At the PBE0-D3(BJ)//ωB97X-D3(BJ) level, the gas-phase dissociative electron attachment e⁻ + InH(NMe2)2 → InH(NMe2)⁻ + NMe2 (remark: not checked against measurements) shows a minimum energy thermochemically required for the reaction at 0 K of 0.73 eV.
According to r2SCAN-D4//ωB97X-D3(BJ), electron-impact ion-pair formation from gas-phase MoCl2(OH) yielding MoCl2⁺ and OH⁻ (remark: not checked against measurements) has a minimum energy thermochemically required for the reaction at 0 K of 11.18 eV.